Compound	Space group	System	Method	Lowest optical phonon frequency at Γ (imaginary shown as negative) [cm^-1]
TiAs	Fm-3m	-4.5% biaxial strain in the (001) plane, other dimensions held	DFT (PBE)	248.7
ZrPtSiP	P4/nmm, No. 129	-	MACE-MPA-0 (machine-learned potential)	-71.37
CaCdO2	P4/mmm, No. 123	(001) in-plane biaxial strain of +3.6%	LAK	126.3
Ag5AuSn2	Pmm2	-	PET-OMAD-S (machine-learned potential)	33.63
Ta5W5N12	P321, No. 150	-	MACE-MPA-0 (machine-learned potential)	48.07
Mg3Cd3SeTe5	P3m1, No. 156	-	PET-MAD-S 1.6 (machine-learned potential)	17.80
Sc3AlN4	C2/m, No. 12	+2.25% [100]/[010] shear strain	MACE-MPA-0 (machine-learned potential)	180.5
Ti2NbMoS8	C2/m	-	MACE-MPA-0 (machine-learned potential)	-109.2